amorphous InGaZnO4 (cooled at 270 K/ps), O atom (neighbours Ga at 1.85 Å (which has 4 O), In at 2.11 Å (5 O), In at 2.21 Å (6 O); 2.43 Å from the defect) at interstitial H (charge 0; as H on metal; nearest metals Zn at 1.7 Å, In at 2.1 Å, Ga at 2.7 Å, Zn at 2.8 Å and Ga at 3.0 Å) by LAK on r2SCAN geometries (remark: a learned potential made the glass; the structure isn't a minimum in HSE06; this form is never the stable one in HSE06) => net s spin on the atom (in its PAW sphere) 0.004 electrons, net p spin on the atom (in its PAW sphere) 0.145 electrons
amorphous 1:4:1 indium-gallium-zinc oxide, In atom (neighbours O at 2.04, 2.08, 2.09, 2.13 and 2.16 Å; nearest metal Ga at 2.89 Å; 4.88 Å from the defect) at an O vacancy (charge +1; the missing O was bonded to 1 In, 1 Ga and 1 Zn; nearest metals Ga at 1.7 Å, In at 2.0 Å, Zn at 2.5 Å, Ga at 3.2 Å and Ga at 3.5 Å) by LAK on r2SCAN geometries (remark: a learned potential made the glass; this form is never the stable one in HSE06) => net s spin on the atom (in its PAW sphere) 0.002 electrons, net p spin on the atom (in its PAW sphere) 0.001 electrons, net d spin on the atom (in its PAW sphere) 0.001 electrons
amorphous 2:1:1 indium-gallium-zinc oxide, In atom (neighbours O at 2.06, 2.15, 2.18, 2.20 and 2.28 Å; nearest metal In at 3.32 Å; 4.73 Å from the defect) at an O vacancy (charge +1; the missing O was bonded to 2 In and 2 Zn; nearest metals Zn at 1.8 Å, Zn at 1.9 Å, In at 2.0 Å, In at 2.4 Å and Ga at 3.7 Å) by LAK on r2SCAN geometries (remark: a learned potential made the glass; it may ionize in a larger cell; this form is never the stable one in HSE06) => net s spin on the atom (in its PAW sphere) 0.006 electrons, net p spin on the atom (in its PAW sphere) 0.001 electrons, net d spin on the atom (in its PAW sphere) 0.000 electrons
amorphous In-Ga-O with In:Ga = 1:1, O atom (neighbours Ga at 1.79 Å (which has 3 O), In at 2.08 Å (6 O), In at 2.15 Å (5 O); 2.95 Å from the defect) at an O vacancy (charge +1; the missing O was bonded to 1 In and 2 Ga; nearest metals In at 1.5 Å, Ga at 1.8 Å, Ga at 3.5 Å, Ga at 3.5 Å and In at 3.5 Å) by HSE06 on r2SCAN geometries (remark: a learned potential made the glass; this form is never the stable one in HSE06) => net s spin on the atom (in its PAW sphere) 0.003 electrons, net p spin on the atom (in its PAW sphere) 0.055 electrons